formula	space group	system	theory	remark	result
TaSe2	P63/mmc	-	r2SCAN	-	resistivity times mean free path, ρλ (along c) 118.5 10⁻¹⁶ Ω m²
Cu2Sn3	P-3m1	-	PBEsol	-	resistivity times mean free path, ρλ (along c) 6.591 10⁻¹⁶ Ω m²
YRuRhAs2	I-4m2	-	r2SCAN	-	resistivity times mean free path, ρλ (along c) 11.82 10⁻¹⁶ Ω m²
La2PtSe	R-3m	-	r2SCAN	-	resistivity times mean free path, ρλ (along c) 83.34 10⁻¹⁶ Ω m²
In3TeSeS	P3m1	-	PBEsol	-	resistivity times mean free path, ρλ (along c) 13.41 10⁻¹⁶ Ω m²; Poisson's ratio (Hill average) 0.377; longitudinal speed of sound in a polycrystal 3.348 km/s; transverse speed of sound in a polycrystal 1.486 km/s; elastic Debye temperature 170.5 K
CaCu2Zn2B	P4/mmm	lattice parameters set to CaRu2Zn2B values	r2SCAN	-	resistivity times mean free path, ρλ (along c) 37.30 10⁻¹⁶ Ω m²
YGeS	P4/nmm	-	r2SCAN	-	resistivity times mean free path, ρλ (along c) 160.6 10⁻¹⁶ Ω m²
hcp elemental tin	-	-	PBEsol	-	resistivity times mean free path, ρλ (along c) 6.404 10⁻¹⁶ Ω m²
Zr2Al	I4/mcm	lattice parameters set to Zr2Si values	r2SCAN	-	resistivity times mean free path, ρλ (along c) 9.378 10⁻¹⁶ Ω m²
LaZn2Al2	I4/mmm	-	PBEsol	-	resistivity times mean free path, ρλ (along c) 22.61 10⁻¹⁶ Ω m²
ScRuCoP2	I-4m2	-	r2SCAN	-	resistivity times mean free path, ρλ (along c) 9.987 10⁻¹⁶ Ω m²
ZrInAl2	P4/mmm	-	r2SCAN	-	resistivity times mean free path, ρλ (along c) 9.956 10⁻¹⁶ Ω m²
TiHfAu	P-3m1	lattice parameters set to TiNbAu values	r2SCAN	-	resistivity times mean free path, ρλ (along c) 9.858 10⁻¹⁶ Ω m²
TaZnAg	P4/nmm	lattice parameters set to TaAuAg values	r2SCAN	-	resistivity times mean free path, ρλ (along c) 22.02 10⁻¹⁶ Ω m²
ordered Ba0.5Sr0.5Au2	P6/mmm	-	r2SCAN	-	resistivity times mean free path, ρλ (along c) 41.20 10⁻¹⁶ Ω m²
HfMoN	P4/nmm	-	r2SCAN	-	resistivity times mean free path, ρλ (along c) 15.01 10⁻¹⁶ Ω m²
ScRu3B2	P6/mmm	lattice parameters set to LuRu3B2 values	PBEsol	-	resistivity times mean free path, ρλ (along c) 8.357 10⁻¹⁶ Ω m²
Zr2NbN3	P-3m1	-	r2SCAN	-	resistivity times mean free path, ρλ (along c) 8.677 10⁻¹⁶ Ω m²
LaPt2ZnSi2	P-3m1	-	PBEsol	-	resistivity times mean free path, ρλ (along c) 15.23 10⁻¹⁶ Ω m²
Ag3CuAl2	P3m1	-	PBEsol	-	resistivity times mean free path, ρλ (along c) 11.17 10⁻¹⁶ Ω m²
Sc2HfSnC	P4/mmm	-	r2SCAN	-	resistivity times mean free path, ρλ (along c) 14.88 10⁻¹⁶ Ω m²
epsilon-tantalum(III) nitride	P-62m	-	PBEsol	-	resistivity times mean free path, ρλ (along c) 36.54 10⁻¹⁶ Ω m²
ZrTaB4	P6/mmm	1/1 SL	PBEsol	-	resistivity times mean free path, ρλ (along c) 9.761 10⁻¹⁶ Ω m²
Au2InSi3	P-4m2	-	r2SCAN	-	resistivity times mean free path, ρλ (along c) 13.48 10⁻¹⁶ Ω m²
Lu2ZrN3	P-3m1	lattice parameters set to Y2ZrN3 values	PBEsol	-	resistivity times mean free path, ρλ (along c) 33.97 10⁻¹⁶ Ω m²
BaCuGe	P-6m2	-	PBEsol	doubtful: two programs disagree under PBEsol	resistivity times mean free path, ρλ (along c) 65.19 10⁻¹⁶ Ω m²
La2SbO2	I4/mmm	-	PBEsol	-	resistivity times mean free path, ρλ (along c) 9104 10⁻¹⁶ Ω m²
HfInS	P4/nmm	-	r2SCAN	-	resistivity times mean free path, ρλ (along c) 48.75 10⁻¹⁶ Ω m²
SrGa3Al	I4mm	-	PBEsol	-	resistivity times mean free path, ρλ (along c) 50.54 10⁻¹⁶ Ω m²
LaRuRhAs2	I-4m2	on the lattice of CaRuRhAs2	r2SCAN	-	resistivity times mean free path, ρλ (along c) 17.48 10⁻¹⁶ Ω m²
Pt3P2	P-4m2	on the lattice of Rh3P2	PBEsol	-	resistivity times mean free path, ρλ (along c) 15.65 10⁻¹⁶ Ω m²
NbCu2Zn3	P4/mmm	-	r2SCAN	-	resistivity times mean free path, ρλ (along c) 12.87 10⁻¹⁶ Ω m²